Computed values

When Cs₂Pu₃O₈(SeO₃)₂ (#2) is calculated with r2SCAN+U, the mean atomic volume is 19 Å³ per atom.
We ran DFT-r2SCAN on PbHf₃O₈ (#3) and found that its mean atomic volume is 13 Å³ per atom.
When La₂AgSi (#11) is calculated with DFT-r2SCAN, the mean atomic volume is 28 Å³ per atom.
When CaPd4Ga6 (P-6m2) is calculated with DFT-r2SCAN, the mean atomic volume is 17 Å³ per atom.
When YSc₃Mg₄ (#123) is calculated with DFT-r2SCAN, the mean atomic volume is 24 Å³ per atom.
We ran DFT-r2SCAN on Y2Au3Ga5 (Cmc21) and found that its mean atomic volume is 19 Å³ per atom.
We ran DFT-r2SCAN on Ag₆Ga₂Sn (#15) and found that its mean atomic volume is 18 Å³ per atom.
When Cs6IBr5 (C2/m) is calculated with r2SCAN+rVV10, the mean atomic volume is 49 Å³ per atom.